Simulation summary

We ran r2SCAN+rVV10 on the reaction SiH3CH3(g) → SiH2CH3* + H* (dissociative adsorption) at two neighbouring top atoms (bare Si and bare Si) on otherwise H-covered Si(111) (1.15 nm² cell) (remark: this method missed its lab check on barriers) and found that its transition-state energy relative to the adsorbed state is 0.14 eV, its TS energy vs. separated reactants is -0.12 eV, its barrier for the reverse reaction is 2.39 eV and its max(Ej − Ei) over all states i and later states j of the reaction path is 0.14 eV.
When the etch step (*O)3Si(CH3) + HF(g) → (*O)3SiF + CH4(g) (HF replacing CH3) on α-cristobalite SiO2 cut along the (101) plane and hydroxylated to 4.9 Q³ Si–OH groups per nm² (simulation cell of 1.63 nm²) is calculated with RPBE//r2SCAN+rVV10 (remark: r2SCAN+rVV10 missed its lab check on barriers), the intrinsic activation barrier (referenced to the adsorbed reactants) is 2.18 eV, the ETS (relative to separated reactants) is 1.88 eV and the reverse barrier height measured from the adsorbed product state is 3.25 eV.